Computed values

Crystal  Symmetry  Method  Remark  Result  measured
BP(110) with a CdTe(110) overlayer  -  r2SCAN+rVV10  -  work of separation 0.700 J/m2; minimum interfacial distance 2.40 Å; interface dipole (ID) -0.965 eV  -
SnS on GeBi2Te4  -  r2SCAN+rVV10 with HSE06 band edges  -  conduction band offset E_c(SnS) − E_c(GeBi2Te4) 1.65 eV  -
cubic PbTiO3(100) with a TaO2(110) overlayer  -  r2SCAN+rVV10  -  minimum interfacial distance 1.91 Å; interface dipole (ID) 0.541 eV  -
a-Al2O3 with a Pb3Os overlayer  -  DFT (r2SCAN)  a learned potential made the glass; this method failed a lab check: effective work function on HfO₂  effective metal work function 4.19 eV  -
TiN(001) on HfO2(001) (tetragonal zirconia structure)  -  r2SCAN+rVV10  this method failed a lab check: a work of adhesion's change between two substrates  work of separation 0.880 J/m2; W_adh (upper limit 2 × metal surface energy) 0.881 J/m2; Young contact angle θ_Y 120 degrees  -
Ru(10-10)/MgTe(10-10) interface  -  r2SCAN+rVV10 with HSE06 band edges  this method failed a lab check: a barrier's change between two metals on one substrate  n-SBH 1.82 eV; p-SBH 1.30 eV  -
gray antimony (Sb)  -  r2SCAN+rVV10  -  calculated density 6.59 g cm⁻³; energy relative to the most stable decomposition products 0 meV per atom; atomization energy per atom 2.80 eV per atom; density of states at the Fermi level 0.07 per eV per atom  density = 6.697 g/cm³ (hex), cohesive energy = 60.8 kcal/mol, or 2.64 eV per atom (298 K, heat of sublimation)
MnPt(110)/RbDyO2(10-14) interface  -  r2SCAN+rVV10 with HSE06 band edges  this method failed a lab check: a barrier's change between two metals on one substrate; 4f levels left out  n-SBH 2.00 eV; p-SBH 3.03 eV  -
YTaO4(010) with a Cu(111) overlayer  -  r2SCAN+rVV10  this method failed a lab check: work of separation  work of separation 0.674 J/m2  -
Al5C3N(0001) with a VN(100) overlayer  -  r2SCAN+rVV10  this method failed a lab check: work of separation  work of separation 1.40 J/m2  -
HfSeS/HfS2 heterobilayer  -  r2SCAN+rVV10  -  interlayer binding energy per unit area 13.7 meV/Å²; interlayer separation 3.32 Å; interfacial dipole shift -0.00635 eV  -
a-Nb2Zr2O9 in contact with 4H-SiC  -  DFT (r2SCAN)  a learned potential made the glass  density of the dielectric 4.16 g cm⁻³; high-frequency dielectric constant of the insulator 3.97  -
c-BN(110) with a XeF4(100) overlayer  -  r2SCAN+rVV10  -  work of separation 1.60 J/m2; minimum interfacial distance 1.33 Å; interface dipole (ID) 1.49 eV  -
SrCa2O3  Immm  derived from HSE06 and from an estimate of the branch point (r2SCAN)  -  shifted charge neutrality level (CNL) relative to the CBM -1.863 eV  -
monoclinic ZnBe2Se3  Cc  DFT (r2SCAN)  -  formation energy from the elements -0.90 eV per atom  -
SnO2(100) with an AlGaAs2(112) [zincblende (110)] overlayer, lattice match 2  -  r2SCAN+rVV10  -  work of separation 1.14 J/m2; minimum interfacial distance 1.76 Å; interface dipole (ID) -0.722 eV  -